First-principles data

We ran HSE06 on Br1 Ge1 I1 in No. 156 and found that its assured hole density-of-states effective mass (HSE06) is 2.52 mₑ and its average in-plane hole effective mass (HSE06) is 1.242 mₑ.
When B2 O9 S2 in No. 5 is calculated with the Bethe-Salpeter equation for an X-ray absorption spectrum (on r²SCAN's bands), the BSE-calculated cross-section σ at the first peak of the oxygen K-edge NEXAFS spectrum is 2.69 Mb.
When CdGa4As4S in R3m is calculated with HSE06, the lattice thermal conductivity (LTC) along the highest-LTC direction, HSE06-BTE, 300 K is 20.33 W/(m·K).
We ran r²SCAN on the (111) facet of lanthanum scandium oxide La₃ScO₆ in No. 206 and found that its surface energy σ is 0.69 J m-2.
When S1 Si1 in No. 63 is calculated with HSE06, the net magnetization is 0.00 Bohr magnetons per atom.
When the (111) facet of P1 Si1 Y2 in No. 63 is calculated with r²SCAN, the surface energy σ is 0.94 J m-2.
When the titanium oxide TiO in No. 225 is calculated with r²SCAN, from the Fermi surface, the mean plasma frequency is 5.64 eV.
When ordered Mg₀.₅Zn₀.₅S in No. 33 (temperature: 900, bands: hse06, carriers: holes, doping: 19) is calculated with AMSET without the carriers' screening of phonons (r²SCAN's bands fitted to HSE06's, with spin-orbit coupling), the Seebeck coefficient calculated with AMSET at 900 K and a hole concentration of 10¹⁹ cm⁻³ is 560 μV/K, the (S²σ)_max for hole doping (AMSET, T = 900 K) is 8.4 μW/(cm K²), the doping-optimised p-type AMSET power factor along the most favourable axis at 900 K is 9.9 μW/(cm K²), the best-to-worst-axis S²σ ratio at 900 K from AMSET, at the hole concentration that maximises the best-axis S²σ is 1.5 and the p-type zT_max at 900 K for an assumed κ_lat is 0.56.
When the zirconium gallium carbide Zr₃Ga₃C in No. 227 is calculated with r²SCAN, the formation energy from the elements is -0.65 eV/atom.
We ran r²SCAN on Li₂Ba₂In intermetallic in No. 15 and found that its V/N is 35.3 A^3/atom.
When wollastonite (CaSiO₃) in No. 2 is calculated with a photodiode's simulation (drift-diffusion, with HSE06's gap and AMSET on r²SCAN's bands) (remark: for evenly absorbed light, since the calculation absorbs none), the PD bandwidth is 0.16 GHz and the saturation photocurrent per unit area is 29.5 A/cm².
When the strontium copper cobalt nitride Sr₂CuCoN₂ in No. 47 (temperature: 300, mass of: Sr, mass: 40.1) is calculated with Boltzmann equation in r²SCAN, with Sr's mass set to 40.1 (remark: without scattering by electrons or spins), the orientation-averaged phonon thermal conductivity at 300 K from the Boltzmann transport equation using r²SCAN and a modified mass for one element is 22.02 W/(m·K), the r2SCAN Boltzmann-transport lattice thermal conductivity κ_l along the best-conducting direction at 300 K after mass substitution on one element is 35.17 W/(m·K), the lowest directional κ_L at 300 K (r2SCAN, phonon BTE, mass of one element altered) is 5.94 W/(m·K), the ratio of κ_ph along the most conductive direction to that along the least conductive at 300 K with one element assigned a different mass (Boltzmann transport, r²SCAN meta-GGA) is 5.92, the r2SCAN BTE isotope-pure κ_ph at T = 300 K, averaged over directions, with one element assigned a different mass is 22.41 W/(m·K) and the κ_L along a at 300 K (BTE, r2SCAN, one element's mass modified) is 35.17 W/(m·K).